First-principles data

Crystal & Space group & Case & Functional & Remark & Result \\
\hline
amorphous InGaO_x (In/Ga = 3/1) & - & O atom (neighbours Ga at 1.91 Å (which has 5 O), Ga at 1.93 Å (5 O), In at 2.13 Å (5 O); 3.03 Å from the defect) at an O vacancy (charge 0; the missing O was bonded to 1 In and 2 Ga; nearest metals Ga at 2.0 Å, In at 2.0 Å, Ga at 2.7 Å, Ga at 3.2 Å and In at 3.5 Å), 1 eV broadening, energy scale calibrated to ZnO's measured peak & r2SCAN with half a core hole & such values missed their lab check; a learned potential made the glass & onset of the O K-edge absorption (where the cross-section reaches 0.25 Mb) 531.80 eV; centroid of the O K-edge absorption (over 528 to 548 eV) 539.19 eV; peak energy of the O K-edge absorption (1st of 3 peaks) 534.3 eV; peak energy of the O K-edge absorption (2nd of 3 peaks) 541.0 eV; peak energy of the O K-edge absorption (3rd of 3 peaks) 545.9 eV \\
In-Ga-Zn oxide (amorphous, 4:2:3 metal atomic ratio) & - & O atom (bonded to 2 In and 2 Ga at 1.85 to 2.29 Å), defect-free, quenched sample 4 & LAK on r2SCAN geometries & such values missed their lab check; a learned potential made the glass & quadrupole coupling C_Q of ¹⁷O 2.82 MHz \\
Si4O5N2 in non-crystalline form & - & reaction Si-N + H2O → Si-OH + H-N of one molecule with one Si-N bond, at one 1.73 Å bond picked as typical, with the attacked Si bonded to 2 O and 2 N, and the leaving N to 3 Si at angles of 131° and 131° to the bond & transition-state theory on r2SCAN+rVV10 & not checked against measurements; a learned potential made the glass; may be several orders of magnitude too high; rough, as the saddle's unstable mode wasn't resolved; the attacked bond doesn't fully break; a higher saddle may lie on the way; no tunnelling or back reaction & log10 of the rate constant in s⁻¹ (once the molecule is beside the bond, 25 °C) -21.7; log10 of the rate per bond in s⁻¹ (in equilibrium with the gas at 1 bar, 25 °C) -21.7 \\
alpha-AlF3 & R-3c & Si on F's site & DD-RSH-CAM & a charge may not be stable; the host's gap may be too wide & transition level above valence band (+3/+2) 8.31 eV; transition level below conduction band (+3/+2) 7.21 eV; transition level above valence band (+2/+1) 8.41 eV; transition level below conduction band (+2/+1) 7.10 eV; transition level above valence band (-1/-2) 13.11 eV; transition level below conduction band (-1/-2) 2.40 eV \\
O-covered Cu(110) at a coverage of 2.8 O atoms/nm², starting from the clean surface & - & reaction 1/2 O2(g) → O(surface), 0.72 nm² cell & RPBE//r2SCAN+rVV10 & r2SCAN+rVV10 missed its lab check; a rebuilt layer, which a real surface needn't reach & mean reaction energy (from zero up to this coverage) -1.41 eV; mean reaction energy (from 1.4 per nm² up to this coverage) -1.67 eV \\
amorphous Al2O3 surface with an OH density of 7.2 nm⁻² & - & reaction O-H* + MoO2Cl2 → O-MoO2Cl* + HCl at a full inhibitor layer of dichlorodimethylsilane (bound by SiMe2Cl2 + H* → SiC2H6Cl* + HCl; 3.6 per nm²), 1.11 nm² cell, gas at 10 Pa & transition-state theory on optB88-vdW//r2SCAN+rVV10 & not checked against measurements; one patch of a glass that a learned potential made; the slab has a lower form; with estimated vibrations & log10 of the net rate per site in s⁻¹, ignoring competing reactions (250 °C) -20.8; log10 of the net rate per site in s⁻¹, ignoring competing reactions (400 °C) -16.2; log10 of the net rate per site in s⁻¹, ignoring competing reactions (550 °C) -13.2 \\
gas-phase dissociative ionization e⁻ + SiMe3(O2CH) → SiMe2(O2CH) + CH3⁺ + 2 e⁻ & - & - & ωB97M-V//ωB97X-D3(BJ) & not checked against measurements & thermochemical threshold energy at 0 K 13.70 eV \\
otherwise adsorbate-free Si(001)-(2×1) & - & reaction Cl* + H* → HCl(g) (recombinative desorption) at neighbouring atoms of two dimers in one row (Si-Cl and Si-H), 2.36 nm² cell & RPBE//r2SCAN+rVV10 & r2SCAN+rVV10 missed its lab check on barriers; no saddle was found & activation barrier 2.03 eV \\
pre-reaction complex of the gas-phase reaction WF6 + SiH(NH2)3 → WHF5 + SiF(NH2)3 & - & singlet; second reactant: a molecular model of a hydride on nitride; surface modeled: silicon nitride & PBE0-D3(BJ)//ωB97X-D3(BJ) & not checked against measurements & enthalpy at 298 K relative to the separated reactants -38.0 kJ/mol \\
gaseous AsH2(SiH3) & - & name: (silyl)arsine & ωB97M-V//ωB97X-D3(BJ) & - & As 4p share of the orbital emptied by vertical ionization 68 %; Si 3p share of the orbital emptied by vertical ionization 12 %; As 4s share of the orbital emptied by vertical ionization 10 %; H 1s share of the orbital emptied by vertical ionization 8 %; root-mean-square radius of the orbital emptied by vertical ionization 1.8 Å \\
the reaction Ta(NH)I* → Ta(HI)N* on N-terminated ε-TaN(10-11) & - & - & harmonic transition-state theory on rev-vdW-DF2 & this method missed its lab check on barriers; only an estimate, as no saddle converged & log10 of the forward rate constant in s⁻¹ (200 °C) -12.5; log10 of the forward rate constant in s⁻¹ (300 °C) -7.9; log10 of the forward rate constant in s⁻¹ (400 °C) -4.7; log10 of the backward rate constant in s⁻¹ (300 °C) 8.7 \\
Ir(OAc)⁻ (rearranged structure) + OAc product channel of electron attachment to Ir(OAc)2 in the gas phase & - & - & PBE0-D3(BJ)//ωB97X-D3(BJ) & not checked against measurements; a ground state's spin is unsure & thermochemical threshold energy at 0 K 3.13 eV \\
Mo & Im-3m & substitutional Fe on the Mo site at the 1/2⟨111⟩ screw dislocation, Burgers vector 1/2⟨111⟩, line along ⟨111⟩, one defect per 8.1 Å of line & GGA-PBEsol & - & distance from Fe to its nearest atom (at the core) 2.59 Å; Löwdin charge of Fe (at the core) 0.43 e; Hirshfeld moment of Fe (at the core) 1.98 μB; distance of its best site from the core's centre 1.6 Å; excess Voronoi volume of its best site in the clean core 3.3 % \\
amorphous InZnO_x (In/Zn = 1/3) & - & Zn atom (bonded to 4 O; 2.64 Å from the defect) at interstitial H (charge -1; as a hydroxyl; nearest metals Zn at 2.2 Å, Zn at 2.3 Å, Zn at 2.4 Å, Zn at 2.6 Å and In at 2.8 Å) & r²SCAN & not checked against measurements; a learned potential made the glass; it may ionize in a larger cell; metals trap two of the electrons, and in HSE06 such forms are almost never as stable as charge +1; without the cell's charged background, about 0.2 eV higher per unit of positive charge; with the core hole its sign may differ & initial-state Zn 1s binding-energy shift (relative to its element's mean in the defect-free film) 0.40 eV; initial-state Zn 1s binding-energy shift (relative to the same atom without the defect) -0.19 eV \\
loss of PH3 from Co(CO)2(NO)(PH3) to give Co(CO)2(NO) in the gas phase & - & - & ωB97M-V//ωB97X-D3(BJ) & not checked against measurements; spin-contaminated & bond dissociation energy at 0 K 1.07 eV \\
Mg and Ta co-doped wurtzite AlN (16.7% and 8.33% of cation sites, respectively) & - & (0001) film at +3% biaxial strain, one quasi-random Al36Mg8Ta4N48 cell & r²SCAN & not checked against measurements & longitudinal sound speed along c at open circuit 8.25 km/s \\